Simulation summary

* SnVS₃Se [P3m1], in the unit cell of SnTaS₃Se: r²SCAN+SOC density of states within about 0.2 eV of the Fermi level 0.462 states/eV per atom, largest spin moment on one atom 1.362 μB, largest orbital moment on one atom, in size 0.021 μB